Calculated properties

Crystal  Space group  observed  Theory  Result
tetragonal Tl$_{2}$Sr$_{3}$H$_{2}$  I4/mmm  -  r2SCAN+rVV10  volume 25.8 Å3/atom
K2BaSnTe4  I-42m, #121  K2BaSnTe4 (cubic): density 4.745 g/cm³ (single crystal, calculated from X-ray cell)  r2SCAN+rVV10  crystal density 4.77 g/cc; E$_{compound}$ − E$_{competing}$ phases 2 meV atom⁻¹; cohesive energy (E$_{coh}$) 3.35 eV atom⁻¹
hexagonal TaLiO$_{2}$  P6$_{3}$/mmc  -  r2SCAN, of the electrons alone, at long wavelengths  refractive index 2.714; birefringence Δn 1.156
monoclinic KSbBr$_{4}$  P2/c  -  r2SCAN+rVV10  E$_{form}$ -1.10 eV atom⁻¹
tetragonal Zn$_{3}$Ge$_{5}$As$_{8}$  P-4  -  DFT-r2SCAN  E$_{form}$ -0.09 eV atom⁻¹
rhombohedral SbP  R3m  -  r2SCAN, for the best-conducting or the mean polarisation  lowest plasmon energy ħω_p (highest-conductivity or averaged polarization) 17.52 eV
orthorhombic AlKO$_{2}$  Ima2  -  r2SCAN+rVV10  lowest zone-centre optical mode frequency -77 cm⁻¹; highest phonon frequency at Γ with the non-analytical term correction 966 cm⁻¹
hexagonal PtIrBa$_{2}$Br  P-6m2  -  DFT (LDA)  crystal density 8.55 g/cc; DOS at the Fermi level 0.33 per eV per atom
tetragonal HfSiAs  P4/nmm  -  DFT-r2SCAN  crystal density 8.82 g/cc; E$_{compound}$ − E$_{competing}$ phases 21 meV atom⁻¹; cohesive energy (E$_{coh}$) 5.38 eV atom⁻¹; DOS at the Fermi level 0.30 per eV per atom
Mg4Tl3Ge4  C2/m  -  DFT-r2SCAN  crystal density 6.49 g/cc; E$_{compound}$ − E$_{competing}$ phases 263 meV atom⁻¹; cohesive energy (E$_{coh}$) 2.53 eV atom⁻¹; DOS at the Fermi level 0.35 per eV per atom
Sc3Zr  P63/mmc  -  DFT-PBEsol  lowest Drude plasma frequency in any crystal direction 2.34 eV; ω$_{p}$ (maximum over directions) 3.86 eV; root mean square Fermi velocity 1.95 10⁵ m/s; resistivity × mean free path (ρλ) 12.1 10⁻¹⁶ Ω m²; best-axis resistivity scaling figure of merit ρ$_{0}$ × λ 7.1 10⁻¹⁶ Ω m²; highest ρλ among the transport axes 18.7 10⁻¹⁶ Ω m²
hexagonal Os$_{3}$Mg$_{2}$Si  P6$_{3}$/mmc  -  DFT-r2SCAN  E$_{form}$ -0.05 eV atom⁻¹
tetragonal AuPd$_{2}$H$_{2}$  I4/mmm  -  DFT-PBEsol  Allen–Dynes logarithmic average frequency 21.0 meV; defect-free London length λ$_{L}$ 46 nm; intrinsic coherence length ξ$_{0}$ 48 nm; superconducting gap variation over the Fermi surface 97 %; product λ⟨ω²⟩ of EPC constant and mean square phonon frequency 1206 meV²
hexagonal SnS  P6$_{3}$mc  SnS (Pnma): formation enthalpy -102 kJ/mol, or -0.529 eV/atom  r2SCAN+rVV10  E$_{form}$ -0.42 eV atom⁻¹
tetragonal SnSr$_{2}$GeO$_{6}$  I4/m  -  DFT-r2SCAN  electron effective mass for density of states calculations 0.29 m₀; lightest principal electron mass 0.27 m₀; electron effective mass in the heaviest direction 0.31 m₀; CB to CB+1 separation ΔE at the CBM k-point 4.13 eV; density of states effective mass of holes m$_{dh}$ 6.46 m₀; smallest principal effective mass of holes 1.00 m₀
trigonal CrNaTe$_{2}$  P-3m1  -  r2SCAN+rVV10, averaged at 300 K  mean hole effective mass m$_{h}$* 0.83 m₀